First-principles data

Pb2GeSn (R3m); DFT (PBE); wavenumber of the lowest-lying optical phonon at the Brillouin zone centre (negative if imaginary) 24.86 cm-1
ordered Sc0.625Al0.375N (R-3m, no. 166); SevenNet-l3i5+D3(BJ) (machine-learned potential); elastic stiffness c44 117.5 GPa; ν_VRH 0.268; longitudinal sound speed in the polycrystalline material 9.318 km s⁻¹; v_t (polycrystal) 5.244 km s⁻¹; θ_D from elastic constants 804.9 K